With r²SCAN, we obtain for the neutral C vacancy (site 1 of 6) in Al4C6Hf2Zr in R3m (52-atom supercell) an average outward displacement of the defect's nearest neighbors of 0.077 Å and a largest displacement of a host atom of 0.078 Å.
With HSE, we obtain for neutral Cd on the Zn site (site 1 of 2) in CdHg3S6Zn2 in Cm (36-atom supercell) a calculated widest DOS gap near the Fermi level E_F of 1.384 eV and a calculated HOMO-LUMO gap of 1.384 eV.
Calculations on a sheet of CNb2STe in P3m1 (1 layer thick) with TPSS (remark: doubtful) yield a work function of 5.77 eV.
Calculations on a neutral C interstitial in MgLa2CoC in P4/mmm (30-atom cell) with SG4 yield a DOS within ~0.4 eV of E_F of 0.687 states/eV per atom.
When undoped NOTa (P21/c) is measured, the band gap is 2.29 eV. Calculations on a substitutional P impurity at the N site in β-NOTa (x_P = 12.5%) with r2SCAN-L yield a calculated widest DOS gap near the Fermi level E_F of 1.414 eV and a calculated HOMO-LUMO gap of 1.414 eV.
Calculations on TiV3 in P4/nmm with MEAM (force field) yield a mean atomic volume of 14.7 Å³ per atom.
Calculations on the neutral Cl vacancy (site 2 of 3) in Cl3HMn in P-1 (30-atom supercell) with HSE (remark: not the ground state) yield a calculated HOMO-LUMO gap of 1.977 eV, a total magnetic moment per cell of 29 μ_B and a highest spin magnetic moment among all atomic sites of 4.582 μ_B.
With r²SCAN, we obtain for RhTa in P21/m a cell length a of 2.829 Å, a b lattice parameter of 4.588 Å and a length of lattice vector c of 4.903 Å.
With WC, we obtain for AuRhZr(110) surface in I4mm (t_film = 12.1 Å) (remark: doubtful: it includes the strain energy of another functional's geometry) a surface energy σ of 1.70 J m-2.
Calculations on a substitutional Se impurity at the P site (site 2 of 6) in ordered W0.25Mo0.75P1.5As0.5 in Cm (1 of 18 replaced) with BEEF-vdW (remark: doubtful: it includes the strain energy of another functional's geometry) yield a substitution energy of 1.27 eV.
With HSE, we obtain for a substitutional Si impurity at the C site in Al2CTa3 in P4132 (1 of 4 replaced) a calculated HOMO-LUMO gap of 0.000 eV.
With WC, we obtain for Pt substituting for Ge in alpha-quartz GeO2 in P3121 (1 in 9) a total magnetic moment per cell of 2 μ_B and a highest spin magnetic moment among all atomic sites of 0.896 μ_B.
Calculations on a substitutional Lu impurity at the Y site (12-fold site) in TeY8 in P-62m (1 of 24 replaced) with GGA-PBEsol yield a substitution energy of 0.11 eV.
With HISS+SOC, we obtain for a sheet of Te2W an IP of 4.75 eV.
In the lab, W (Im-3m) shows a work function of 5.3 eV (single crystal, (110) face, approximate consensus of macroscopic specimens). Calculations on β-W(110) surface (t_film = 11.6 Å) with r²SCAN yield a work function of 4.70 eV.
With HSE, we obtain for a substitutional Sr impurity at the La site in La2NiRu3 in R-3m (1 of 8 replaced) a DOS within ~0.4 eV of E_F of 0.431 states/eV per atom.
Calculations on a substitutional Ag impurity at the Cd site (site 2 of 3) in ordered Mg0.125Cd0.875S in P3m1 (1 of 14 replaced) with revM06 (remark: doubtful: a hybrid seldom loses a moment, so this one has probably kept a false state from its start) yield a calculated widest DOS gap near the Fermi level E_F of 2.564 eV, a calculated HOMO-LUMO gap of 0.000 eV, a total magnetic moment per cell of 0.000 μ_B and a highest spin magnetic moment among all atomic sites of 0.000 μ_B.
Calculations on Ga3Ti5(101) surface in I4/mcm (t_film = 8.9 Å) with r²SCAN yield a work function of 3.99 eV.
Calculations on Be2HgZnSeTe3 in Pmm2 with HSE yield a calculated E_gap of 1.76 eV.
Calculations on a neutral In interstitial in In2NP in Pmm2 (24-atom supercell, elemental reference states) with HSE (remark: doubtful: it includes the strain energy of another functional's geometry) yield an E_form of 3.69 eV.
With PET-OMAD-S+D3(BJ) (machine-learned potential), we obtain for CaMnO8Re in Cm a mean atomic volume of 14.6 Å³ per atom.
Calculations on HfIr3Ru3Sc3Zr2 in Imm2 with PET-OMat-S (machine-learned potential) yield a polycrystalline shear wave velocity of 2.692 km s⁻¹ and an elastic-constant Debye temperature T_D of 347.3 K.
Calculations on a substitutional Si impurity at the Ga site (6-fold site) in Ca3Cu2Ga9 in Immm (x_Si = 5.56%) with r²SCAN yield a DOS within ~0.4 eV of E_F of 0.265 states/eV per atom.
Calculations on a neutral S vacancy (site 5 of 8) in a sheet of HfNbSn2S8 (36-atom cell, from the pure elements) with GGA-PBEsol yield an E_form of 1.85 eV.